Simulation summary

bixbyite indium(III) oxide (#206), technetium substituting for indium, charge +2, spin 1, on the In site with 6 O at a mean 2.19 Å, about C2 symmetry, nucleus: In with 6 O at 2.12 to 2.31 Å, 3.38 Å from the atom with the most spin, mean of 2 alike by r2SCAN on HSE06 geometries → indium-115 quadrupole coupling constant eQV_zz/h 125 MHz, spin-up minus spin-down electron count in the atom's Voronoi cell 0.009 electrons